According to SevenNet-0 (machine-learned potential), the (001) surface of B20 PtAl [P213] (4.9 Å film) has a surface energy of 1.2 J/m2.
According to AM05, the (110) surface of TiTaSi4 [F222] (8.3 Å film) (remark: doubtful: it includes the strain energy of another functional's geometry) has a surface energy of 2.8 J/m2.
At the DFT (LDA) level, Ga2 Li3(10-11) [R-3m, no. 166] (10.9 Å thick film) (remark: doubtful: it includes the strain energy of another functional's geometry) shows a surface energy of 0.9 J/m2.
According to DFT-PBEsol, Br4 F2 Mg3(1 0 0) [I4/mmm, no. 139] (11.6 Å thick film) has a surface energy of 0.2 J/m2.
At the PET-OMat-S (machine-learned potential) level, Br1 K1 O3(11-20) [R3m, no. 160] (18.1 Å thick film) shows a surface energy of 0.1 J/m2.
At the DFT-PBE level, Nb1 O4 Ti1(0 1 0) [Cmmm, no. 65] (3.4 Å thick film) shows a surface energy of 0.9 J/m2.
According to PET-OMAD-S (machine-learned potential), the (110) surface of PdSn4 [Ccce] (8.4 Å film) has a surface energy of 0.6 J/m2.
At the DFT-PBE level, Cd1 Sn1 Te4 Tl2(1 0 0) [I-42m, no. 121] (13.0 Å thick film) shows a surface energy of 0.1 J/m2.
According to DFT (r2SCAN), the (110) surface of half-Heusler NiMnSb [F-43m] (4.1 Å film) (remark: doubtful: it includes the strain energy of another functional's geometry) has a surface energy of 1.3 J/m2.
At the MACE-MPA-0 (machine-learned potential) level, the (100) surface of Ti2SiGe3 [C2] (8.7 Å film) shows a surface energy of 1.4 J/m2.
At the LAK level, Al1 In2 P3(1 0 0) [I-4m2, no. 119] (8.1 Å thick film) (remark: doubtful: it includes the strain energy of another functional's geometry) shows a surface energy of 0.8 J/m2.
At the PET-MAD-S 1.6 (machine-learned potential) level, Bi1 Na1(1 1 0) [P4/mmm, no. 123] (19.2 Å thick film) shows a surface energy of 0.2 J/m2.
At the DFT-PBEsol level, Ga3 Ti1(1 1 1) [Pm-3m, no. 221] (4.5 Å thick film) shows a surface energy of 1.1 J/m2.
At the DFT (LDA) level, the (10-10) surface of Sc2GaN3 [P-3m1] (10.9 Å film) (remark: doubtful: it includes the strain energy of another functional's geometry) shows a surface energy of 2.9 J/m2.
At the WC level, Al6 Cu1 Ru2(1 0 0) [C2/m, no. 12] (4.2 Å thick film) (remark: doubtful: it includes the strain energy of another functional's geometry) shows a surface energy of 1.7 J/m2.
According to SevenNet-l3i5 (machine-learned potential), Cu2 In1 La1 O4(0 1 0) [C2/m, no. 12] (5.5 Å thick film) has a surface energy of 0.7 J/m2.
At the PET-OMAD-S (machine-learned potential) level, the (10-10) surface of 4H-ZnS [P63mc] (10.0 Å film) shows a surface energy of 0.6 J/m2.
At the EAM (force field) level, the (001) surface of Al2Cu [C2/m] (4.5 Å film) shows a surface energy of 1.1 J/m2.
At the EAM (force field) level, Al2 Co1 Ni2 Ti1(0 1 0) [Amm2, no. 38] (6.2 Å thick film) shows a surface energy of 1.4 J/m2.
At the DFT-PBE level, the (110) surface of chalcopyrite AgGaSe2 [I-42d] (6.4 Å film) shows a surface energy of 0.3 J/m2.
At the DFT (r2SCAN) level, Co1 Sn2(1 0 1) [I4/mcm, no. 140] (8.2 Å thick film) shows a surface energy of 0.8 J/m2.
At the DFT (r2SCAN) level, Ta1 Te4(1 0 0) [P4/mcc, no. 124] (6.6 Å thick film) shows a surface energy of 0.1 J/m2.
According to PBEsol+D3, CsGaS<sub>2</sub>-mC16(0 0 1) (16.6 Å thick film) (remark: doubtful: it includes the strain energy of another functional's geometry) has a surface energy of 0.6 J/m2.
According to PET-OMat-S (machine-learned potential), S1 Se1 Tl1 Yb1(11-20) [R3m, no. 160] (6.3 Å thick film) has a surface energy of 0.6 J/m2.
At the DFT-PBEsol level, ordered W<sub>0.5</sub>Mo<sub>0.5</sub>C(11-20) [P-6m2, no. 187] (8.7 Å thick film) shows a surface energy of 4.0 J/m2.
According to PET-MAD-S 1.6 (machine-learned potential), C3 Ta2 V1(0 0 1) [Immm, no. 71] (18.3 Å thick film) has a surface energy of 3.6 J/m2.
According to DFT-PBE, Hf1 Pt1 Si1(1 1 0) [F-43m, no. 216] (10.8 Å thick film) has a surface energy of 2.1 J/m2.
At the DFT (LDA) level, Al4 Co3(0 1 0) [Cm, no. 8] (4.1 Å thick film) (remark: doubtful: it includes the strain energy of another functional's geometry) shows a surface energy of 2.5 J/m2.
At the DFT-PBEsol level, Hf1 Pd1 Si1(0 0 1) [Pnma, no. 62] (11.3 Å thick film) shows a surface energy of 2.6 J/m2.
At the optB86b-vdW level, Co1 Ge1 Ni1 Si1(0 1 0) [Pmn2<sub>1</sub>, no. 31] (15.8 Å thick film) (remark: doubtful: it includes the strain energy of another functional's geometry) shows a surface energy of 2.3 J/m2.
According to DFT-PBE, ordered Zr<sub>0.5</sub>Ti<sub>0.5</sub>Ge(11-20) [R-3m, no. 166] (5.7 Å thick film) has a surface energy of 1.7 J/m2.
At the WC level, the (100) surface of PtNiSi2 [Pmn21] (8.8 Å film) shows a surface energy of 2.0 J/m2.